Relaxed structures from a DFT study of Ar on Ta's site at the 1/2⟨111⟩ screw dislocation in Ta (Im-3m)

They can include metastable forms and reference structures, such as a clean host or a free molecule. Learned potentials proposed many of the starting structures, and made any amorphous part.

The defect in the dipole's cell (ArTa404), relaxed in PBEsol with the first 210 atoms held:
405
Lattice="20.1175 -20.9409 1.3583 20.1175 20.9409 -1.3583 0 0 8.5265" pbc="T T T"
Ta 20.804 17.443 -1.094
Ta 27.516 10.471 -0.531
Ta 15.443 8.143 -0.408
Ta 23.479 8.151 -0.363
Ta 15.443 12.799 -0.393
Ta 23.48 12.792 -0.355
Ta 19.458 5.823 -0.274
Ta 19.456 10.471 -0.34
Ta 23.482 3.508 -0.218
Ta 19.46 15.12 -0.248
Ta 19.476 1.164 -0.065
Ta 19.476 19.778 -0.01
Ta 4.705 -1.177 0.336
Ta 30.21 1.193 0.26
Ta 30.211 5.833 0.265
Ta 36.921 -1.159 0.41
Ta 11.452 -3.509 0.509
Ta 14.115 5.815 0.529
Ta 26.17 8.152 0.489
Ta 14.104 10.471 0.475
Ta 26.17 12.791 0.496
Ta 26.166 3.521 0.641
Ta 18.118 8.146 0.607
Ta 22.138 10.472 0.596
Ta 18.118 12.797 0.62
Ta 8.746 1.156 0.714
Ta 32.955 1.214 0.72
Ta 22.137 5.828 0.661
Ta 22.138 15.115 0.682
Ta 18.129 3.491 0.756
Ta 18.13 17.451 0.797
Ta 7.401 -5.836 0.891
Ta 14.124 1.143 0.868
Ta 22.152 1.173 0.875
Ta 3.366 -3.504 1.169
Ta 35.57 -3.484 1.158
Ta 7.351 -1.213 1.179
Ta 31.56 -1.156 1.185
Ta 28.863 8.154 1.301
Ta 28.854 3.51 1.389
Ta 12.771 8.145 1.365
Ta 12.771 12.797 1.38
Ta 12.771 3.489 1.484
Ta 24.823 5.833 1.543
Ta 16.779 10.472 1.513
Ta 24.824 10.471 1.48
Ta 10.095 -5.832 1.634
Ta 10.096 -1.192 1.639
Ta 16.785 5.818 1.579
Ta 20.797 8.15 1.568
Ta 20.796 12.794 1.581
Ta 16.786 15.125 1.607
Ta 24.825 15.109 1.56
Ta 20.803 3.499 1.711
Ta 20.804 17.443 1.748
Ta 16.803 1.158 1.829
Ta 24.821 1.179 1.782
Ta 34.231 -5.815 1.916
Ta 6.049 -3.521 2.023
Ta 31.567 3.509 1.977
Ta 12.84 -1.213 2.105
Ta 28.862 -1.151 2.151
Ta 2.035 -1.172 2.281
Ta 34.24 -1.143 2.297
Ta 27.516 10.471 2.311
Ta 27.517 5.838 2.362
Ta 15.443 8.143 2.435
Ta 15.443 12.799 2.449
Ta 23.479 8.151 2.48
Ta 19.456 10.471 2.502
Ta 23.48 12.792 2.488
Ta 11.444 1.152 2.59
Ta 27.466 1.213 2.636
Ta 15.453 3.483 2.594
Ta 23.482 3.508 2.624
Ta 19.458 5.823 2.568
Ta 19.46 15.12 2.594
Ta 8.746 -8.153 2.663
Ta 8.739 -3.509 2.764
Ta 19.476 1.164 2.777
Ta 19.476 19.778 2.833
Ta 32.885 -3.49 2.888
Ta 30.21 1.193 3.102
Ta 30.211 5.833 3.107
Ta 4.705 -1.177 3.178
Ta 36.921 -1.159 3.252
Ta 26.17 8.152 3.331
Ta 14.104 10.471 3.317
Ta 26.17 12.791 3.339
Ta 11.452 -3.509 3.352
Ta 14.115 5.815 3.371
Ta 18.118 8.146 3.449
Ta 22.138 10.472 3.438
Ta 26.166 3.521 3.483
Ta 22.137 5.828 3.503
Ta 18.118 12.796 3.462
Ta 22.138 15.115 3.524
Ta 8.746 1.156 3.556
Ta 32.955 1.214 3.562
Ta 18.129 3.491 3.598
Ta 18.13 17.451 3.639
Ta 7.401 -5.836 3.733
Ta 14.124 1.143 3.71
Ta 22.152 1.173 3.717
Ta 3.366 -3.504 4.011
Ta 35.569 -3.484 4
Ta 7.351 -1.213 4.021
Ta 31.56 -1.156 4.027
Ta 28.863 8.154 4.143
Ta 28.854 3.51 4.232
Ta 12.771 8.145 4.207
Ta 12.771 12.797 4.222
Ta 12.771 3.489 4.326
Ta 24.824 10.471 4.322
Ta 16.785 5.818 4.422
Ta 24.823 5.833 4.386
Ta 20.797 8.15 4.41
Ta 16.779 10.472 4.355
Ta 20.796 12.794 4.423
Ta 16.786 15.125 4.449
Ta 24.825 15.109 4.402
Ta 10.095 -5.832 4.476
Ta 10.096 -1.192 4.481
Ta 24.821 1.179 4.624
Ta 20.803 3.499 4.553
Ta 20.804 17.443 4.59
Ta 16.803 1.158 4.671
Ta 34.231 -5.815 4.759
Ta 31.567 3.509 4.819
Ta 6.049 -3.521 4.865
Ta 12.84 -1.213 4.947
Ta 28.862 -1.152 4.993
Ta 2.035 -1.172 5.123
Ta 34.24 -1.143 5.139
Ta 27.517 5.837 5.204
Ta 27.516 10.471 5.153
Ta 15.443 8.143 5.277
Ta 23.479 8.151 5.322
Ta 19.456 10.471 5.344
Ta 15.443 12.799 5.292
Ta 23.48 12.792 5.33
Ta 11.444 1.152 5.432
Ta 15.453 3.483 5.436
Ta 19.458 5.823 5.41
Ta 19.46 15.12 5.436
Ta 8.746 -8.153 5.505
Ta 27.466 1.213 5.478
Ta 23.482 3.508 5.466
Ta 8.739 -3.509 5.606
Ta 19.476 1.164 5.619
Ta 32.885 -3.489 5.73
Ta 19.476 19.778 5.675
Ta 30.21 1.193 5.944
Ta 30.211 5.833 5.949
Ta 4.705 -1.177 6.02
Ta 36.921 -1.159 6.094
Ta 11.452 -3.509 6.194
Ta 14.115 5.815 6.213
Ta 26.17 8.152 6.173
Ta 14.104 10.471 6.159
Ta 26.17 12.791 6.181
Ta 26.166 3.521 6.325
Ta 22.137 5.828 6.345
Ta 18.118 8.146 6.291
Ta 22.138 10.472 6.28
Ta 18.118 12.796 6.304
Ta 8.746 1.156 6.398
Ta 32.955 1.214 6.405
Ta 18.129 3.491 6.441
Ta 22.138 15.115 6.365
Ta 18.13 17.451 6.481
Ta 7.401 -5.836 6.575
Ta 14.124 1.143 6.553
Ta 22.152 1.173 6.559
Ta 35.569 -3.484 6.842
Ta 3.366 -3.504 6.854
Ta 7.351 -1.213 6.863
Ta 31.56 -1.156 6.869
Ta 12.771 8.145 7.049
Ta 28.863 8.154 6.985
Ta 28.854 3.51 7.073
Ta 12.771 12.797 7.063
Ta 12.771 3.489 7.168
Ta 24.823 5.833 7.227
Ta 16.779 10.472 7.197
Ta 24.824 10.471 7.163
Ta 24.825 15.109 7.244
Ta 10.095 -5.832 7.318
Ta 10.096 -1.192 7.323
Ta 16.785 5.818 7.263
Ta 20.797 8.15 7.252
Ta 20.796 12.794 7.264
Ta 16.786 15.125 7.291
Ta 20.803 3.499 7.395
Ta 16.803 1.158 7.513
Ta 24.821 1.179 7.466
Ta 34.231 -5.815 7.6
Ta 6.049 -3.521 7.707
Ta 31.567 3.509 7.661
Ta 12.839 -1.213 7.789
Ta 28.862 -1.152 7.835
Ta 2.035 -1.172 7.965
Ta 34.24 -1.143 7.981
Ta 27.517 5.838 8.046
Ta 8.746 -8.153 8.347
Ta 11.444 1.152 8.274
Ta 27.466 1.213 8.32
Ta 15.453 3.483 8.277
Ta 8.739 -3.509 8.448
Ta 32.885 -3.489 8.572
Ta 11.432 10.471 -0.601
Ta 34.254 3.518 -0.126
Ta 6.079 5.819 -0.011
Ta 15.485 -1.179 0.116
Ta 10.099 3.542 0.252
Ta 10.1 8.145 0.265
Ta 27.538 -3.487 0.418
Ta 27.538 -8.143 0.535
Ta 11.438 -8.152 0.598
Ta 4.736 3.486 0.742
Ta 31.559 -5.824 0.795
Ta 18.153 -1.167 1.025
Ta 26.182 -1.142 1.032
Ta 32.904 5.837 1.007
Ta 22.175 -3.488 1.148
Ta 8.751 5.825 1.107
Ta 18.159 -15.119 1.209
Ta 18.16 -5.822 1.233
Ta 22.171 -12.794 1.298
Ta 18.167 -10.471 1.316
Ta 22.172 -8.147 1.315
Ta 14.138 -3.517 1.257
Ta 14.132 -12.792 1.401
Ta 26.212 -10.47 1.429
Ta 14.132 -8.149 1.408
Ta 26.195 -5.819 1.375
Ta 3.386 1.156 1.489
Ta 10.094 -10.47 1.63
Ta 30.217 -8.144 1.637
Ta 35.601 1.178 1.563
Ta 30.209 -3.542 1.651
Ta 20.829 -19.78 1.908
Ta 7.422 3.49 1.856
Ta 20.829 -1.161 1.965
Ta 16.819 -17.44 2.082
Ta 20.847 -15.135 2.143
Ta 16.821 -3.503 2.113
Ta 24.853 -3.484 2.15
Ta 31.558 8.156 2.077
Ta 16.807 -12.787 2.248
Ta 20.798 -10.47 2.163
Ta 20.849 -5.807 2.173
Ta 11.443 5.825 2.25
Ta 11.431 10.471 2.243
Ta 24.869 -12.806 2.297
Ta 16.809 -8.155 2.259
Ta 24.87 -8.135 2.313
Ta 12.793 -10.47 2.428
Ta 12.788 -5.837 2.378
Ta 6.067 1.142 2.444
Ta 28.882 -10.471 2.5
Ta 28.866 -5.825 2.495
Ta 38.272 1.171 2.46
Ta 34.256 3.521 2.717
Ta 6.08 5.817 2.834
Ta 23.504 -1.154 2.912
Ta 19.498 -17.448 2.989
Ta 19.499 -3.493 3.028
Ta 15.485 -1.179 2.96
Ta 23.526 -15.151 3.131
Ta 19.46 -12.851 3.112
Ta 19.46 -8.092 3.129
Ta 10.099 3.542 3.093
Ta 10.097 8.143 3.107
Ta 15.479 -15.11 3.175
Ta 23.601 -10.471 3.184
Ta 15.481 -5.831 3.194
Ta 23.528 -5.792 3.161
Ta 15.481 -10.471 3.264
Ta 27.536 -3.488 3.26
Ta 27.539 -12.796 3.365
Ta 11.441 -8.155 3.44
Ta 27.538 -8.145 3.379
Ta 31.558 -5.825 3.637
Ta 4.738 3.482 3.589
Ta 32.902 5.835 3.848
Ta 22.172 -17.46 3.95
Ta 18.155 -1.171 3.867
Ta 26.183 -1.14 3.873
Ta 8.754 5.823 3.948
Ta 22.173 -3.481 3.992
Ta 18.159 -15.123 4.066
Ta 22.193 -12.891 4.114
Ta 22.191 -8.053 4.131
Ta 18.159 -5.817 4.09
Ta 14.139 -3.52 4.1
Ta 14.135 -12.792 4.244
Ta 18.174 -10.471 4.16
Ta 26.196 -5.817 4.22
Ta 26.21 -10.471 4.272
Ta 14.135 -8.148 4.253
Ta 3.386 1.155 4.331
Ta 35.599 1.176 4.405
Ta 10.091 -10.47 4.47
Ta 30.213 -8.143 4.479
Ta 30.209 -3.542 4.492
Ta 20.83 -19.783 4.749
Ar 21.372 -10.478 4.736
Ta 7.424 3.49 4.698
Ta 20.83 -1.158 4.806
Ta 16.821 -17.438 4.925
Ta 31.56 8.153 4.919
Ta 20.839 -15.117 4.99
Ta 20.841 -5.824 5.019
Ta 16.823 -3.505 4.957
Ta 24.855 -3.48 4.997
Ta 16.837 -12.782 5.089
Ta 24.855 -12.802 5.145
Ta 16.839 -8.159 5.099
Ta 11.442 5.824 5.092
Ta 11.43 10.471 5.084
Ta 24.854 -8.141 5.16
Ta 12.786 -5.835 5.22
Ta 12.786 -10.47 5.272
Ta 28.872 -10.471 5.337
Ta 28.869 -5.822 5.336
Ta 6.066 1.143 5.287
Ta 38.269 1.172 5.302
Ta 34.257 3.519 5.559
Ta 6.076 5.811 5.674
Ta 19.503 -17.446 5.832
Ta 15.483 -1.177 5.802
Ta 23.503 -1.153 5.755
Ta 19.504 -3.494 5.871
Ta 10.099 3.542 5.936
Ta 10.097 8.145 5.948
Ta 15.479 -15.106 6.016
Ta 23.523 -15.138 5.972
Ta 19.497 -12.772 5.997
Ta 19.499 -8.167 6.016
Ta 15.48 -5.835 6.034
Ta 23.524 -5.804 6.001
Ta 15.471 -10.47 6.089
Ta 27.538 -3.488 6.102
Ta 27.536 -12.804 6.202
Ta 23.595 -10.472 6.159
Ta 27.535 -8.137 6.215
Ta 11.442 -8.151 6.282
Ta 4.738 3.481 6.429
Ta 31.558 -5.824 6.48
Ta 18.152 -1.171 6.709
Ta 26.183 -1.143 6.716
Ta 32.904 5.837 6.689
Ta 22.177 -17.456 6.789
Ta 22.178 -3.484 6.832
Ta 8.751 5.824 6.791
Ta 18.165 -15.112 6.895
Ta 18.166 -5.828 6.918
Ta 14.141 -3.518 6.941
Ta 22.205 -12.854 7.019
Ta 18.102 -10.47 7.024
Ta 22.207 -8.087 7.036
Ta 14.133 -12.788 7.085
Ta 26.229 -10.47 7.126
Ta 14.133 -8.152 7.094
Ta 26.193 -5.81 7.061
Ta 3.386 1.155 7.173
Ta 35.601 1.178 7.245
Ta 10.095 -10.47 7.311
Ta 30.213 -8.144 7.321
Ta 30.21 -3.541 7.335
Ta 7.423 3.489 7.541
Ta 20.829 -19.776 7.592
Ta 20.829 -1.164 7.649
Ta 16.823 -17.432 7.77
Ta 20.829 -15.129 7.829
Ta 16.825 -3.511 7.801
Ta 24.855 -3.479 7.836
Ta 31.555 8.152 7.761
Ta 16.817 -12.803 7.931
Ta 20.828 -10.469 7.886
Ta 16.818 -8.138 7.941
Ta 20.831 -5.81 7.859
Ta 11.444 5.824 7.934
Ta 24.875 -12.796 7.986
Ta 24.875 -8.143 8.002
Ta 12.783 -10.47 8.115
Ta 12.788 -5.836 8.061
Ta 6.066 1.143 8.129
Ta 38.27 1.167 8.143
Ta 28.877 -10.471 8.185
Ta 28.866 -5.823 8.179
Ta 23.504 -1.153 8.597
Ta 19.5 -17.445 8.675
Ta 19.502 -3.495 8.714
Ta 23.517 -15.127 8.826
Ta 19.509 -12.78 8.809
Ta 19.508 -8.16 8.826
Ta 15.477 -15.11 8.861
Ta 15.469 -10.471 8.947
Ta 23.523 -10.469 8.917
Ta 15.478 -5.832 8.879
Ta 23.518 -5.813 8.855
Ta 27.538 -12.799 9.048
Ta 22.173 -17.453 9.632
